Computed values

Calculations on tetrakis(dimethylamido)hafnium adsorbed on a full inhibitor layer of p-toluidine (bound by toluidine + OH* → C7H8N* + H2O; 4.2 per nm²) on OH-terminated amorphous HfO2 (6.7 OH nm⁻²) (1.19 nm² cell) with ωB97M-V//r2SCAN+rVV10 (remark: not checked against measurements; one patch of a glass that a learned potential made) yield an energy of molecular adsorption, with negative values meaning bound of -0.77 eV.